Computed values

gaseous ReH4 (name: rhenium tetrahydride) was studied in ωB97X-D3(BJ), where its Re(center)–H(ligand) distance equals 1.645 Å, its smallest angle subtended at rhenium by two bonded hydrogen atoms equals 109 ° and its largest H–Re–H bond angle equals 110 °.